Computed values

PET-MAD-S 1.6 (machine-learned potential) run on TaSb2VO10 (space group Amm2), +0.75% biaxial strain in the (010) plane finished: energy relative to the unstrained cell = 1.400 meV/atom, mean in-plane stress, positive in tension = 1.799 GPa
DFT-PBE run on Hg4S2SeTe (space group P3m1), (11-20) biaxial strain, ε∥ = -3%, ε⊥ = 0 finished: energy relative to the unstrained cell = 17.26 meV/atom, mean in-plane stress, positive in tension = -3.169 GPa
rev-vdW-DF2 run on MoWSe3Te (space group P3m1), uniaxial strain ε = -1.5% along [11-20] finished: hole mass (harmonic mean over directions) = 1.254 m_e, energy relative to the unstrained cell = 2.684 meV/atom, uniaxial stress, positive in tension = -2.597 GPa
DFT-PBEsol run on NbFeB (niobium iron boride) (space group P-62m) (remark: doubtful) finished: spin polarisation near the Fermi level = -0.49 %, largest spin moment on one atom = 0.048 μB
rev-vdW-DF2 run on Sc2Ge2Te5 (space group P-3m1), -0.8% (0001) biaxial strain finished: strain normal to the (0001) plane = 0.552 %
PBE+D3(BJ) run on MoSTe (space group P-3m1) finished: volume = 21 Å³/atom
DFT-PBEsol run on CdSTe4 (space group Pmn21) finished: volume = 31 Å³/atom
DFT-PBEsol run on Sc2GaAlO6 (space group Cm) finished: mean electron mass = 0.57 m_e
DFT (r2SCAN) run on LiFeNb2O6 (lithium iron niobium oxide) (space group Pmm2), pressure: 8 GPa finished: volume = 11 Å³/atom
hybrid DFT (HSE06) run on arsenopyrite (FeAsS), shear strain of +6.75% between the [100] and [010] directions finished: computed smallest direct gap = 1.717 eV; vs experiment: unstrained FeAsS (P21/c): band gap 0.78 eV
DFT-PBEsol run on LaYTa2O8 (lanthanum yttrium tantalum oxide) (space group C2) finished: energy of formation = -3.3 eV/atom
PBE+D3 run on AlP2N3 (space group P-6m2) finished: density of states within about 0.4 eV of the Fermi level = 0.293 states/eV per atom